DFT results

[revPBE] Heusler Pd2TiSn in Fm-3m, cubic: energy of formation = -0.6 eV/atom